First-principles data

Compound, Symmetry, Case, Functional, Remark, Result
PbGeO3, R32, -, HSE06@PBE, -, theoretical smallest direct gap 2.022 eV
InB5N4P2, #38, -, r²SCAN+D3(BJ), -, density of states within about 0.4 eV of the Fermi level 0.118 states/eV per atom
Ga4PAs2Sb, Amm2, -, GGA-PBE, doubtful, elastic Debye temperature 313.5 K
RuAl3, #187, -, GGA-PBE, -, density of states within about 0.2 eV of the Fermi level 0.593 states/eV per atom; mean Fermi velocity 5.350 10⁵ m/s
ZrSi2, #63, -1% isotropic strain within the (001) plane, GGA-PBEsol, -, "density of states within about 0.2 eV of the Fermi level 0.209 states/eV per atom; energy relative to the unstrained cell 2.653 meV/atom; mean in-plane stress, positive in tension -2.656 GPa"
Pb2ZrSnO6, #123, -, SevenNet-0 (machine-learned potential), -, volume 14.5 Å³/atom
InGa2N3, #8, "-3% [010] uniaxial strain, lateral dimensions fixed", PW91, -, electron effective mass 0.08 m_e
SiSn, P3m1, -1.5% biaxial strain in the (0001) plane, GGA-PBE, -, theoretical band gap 0.00 eV
HfNbAl6, #12, -, LDA, -, density of states within about 0.2 eV of the Fermi level 0.273 states/eV per atom
TaZrN2, #156, at 4.5 gigapascals, GGA-PBE, -, density of states within about 0.2 eV of the Fermi level 0.715 states/eV per atom; mean Fermi velocity 2.902 10⁵ m/s
PtPdSi2, #11, -2% isotropic strain within the (010) plane, PET-OMat-S (machine-learned potential), without LO-TO splitting, highest zone-center phonon 396 cm-1
NbWS4, #14, at 5 gigapascals, GGA-PBE, -, lattice constant a 5.948 Å; lattice constant b 5.941 Å; lattice constant c 5.922 Å; density 6.430 g/cm³; mean distance to the nearest neighbour 2.393 Å; mean distance from the Nb site to its 6 nearest neighbours 2.474 Å